We ran HSE06 on Mn2CoGe in F-43m (-3% biaxial strain in the (001) plane, other dimensions held) and found that its calculated electronic band gap is 0.00 eV. When Fe2 H2 O1 S2 Sr2 in I4/mmm is calculated with r2SCAN+rVV10, the magnetization M is 0.89 μB per atom. We ran r2SCAN on Be2 P4 Si1 Sn1 in I-4 (+3% biaxial strain in the (001) plane) (remark: without LO-TO splitting) and found that its highest-frequency Γ mode without LO–TO splitting is 564 cm^-1. We ran PET-OMat-S (machine-learned potential) on Se3 Ta2 in P2_1/m (-2% biaxial strain in the (010) plane) and found that its strain energy is 7.878 meV atom⁻¹ and its average in-plane normal stress (+ tensile, − compressive) is -3.248 GPa. When Be1 Cd3 Se1 Te3 in Cm is calculated with HSE06, the calculated lowest direct bandgap is 1.648 eV. When Al5 N1 P4 in Imm2 is calculated with r2SCAN (remark: without LO-TO splitting), the highest-frequency Γ mode without LO–TO splitting is 661 cm^-1. When CsRb2MgCl5 in Immm is calculated with PBEsol, the static dielectric constant ε0 is 6.9. We ran PBEsol on Mg1 O3 P1 in R-3 (remark: without LO-TO splitting) and found that its highest-frequency Γ mode without LO–TO splitting is 733 cm^-1. We ran PBEsol+SOC on As1 Cd1 N1 Zr1 in R-3m and found that its density of electronic states g(E) within roughly 0.2 eV on either side of the Fermi level is 0.188 states/eV per atom. When Ca1 Ge4 O9 in C2 is calculated with MACE-MPA-0 (machine-learned potential), the bulk modulus is 112 GPa. When Al1 K1 O4 Si1 in I-4 is calculated with vdW-DF-cx, the effective mass of electrons is 0.51 m_0. We ran PBEsol on Ir1 Na1 S2 in R-3m (remark: doubtful) and found that its average electronic part of the relative permittivity is 10.08 and its polarization-averaged long-wavelength refractive index is 3.175. When As1 Li1 Sr1 in P4/nmm is calculated with GAM (remark: doubtful), the effective mass of electrons is 0.20 m_0. When FeCr2S4 in C2/m (at 12 GPa) is calculated with LDA, the calculated electronic band gap is 0.00 eV. We ran HSE06 on Mg1 Pt2 Ti1 in P4/mmm and found that its magnetization M is 0.19 μB per atom. When Bi2 Pb3 S6 in R-3m is calculated with SCAN+rVV10, the reciprocal of the direction-averaged inverse hole effective mass is 1.613 m_0.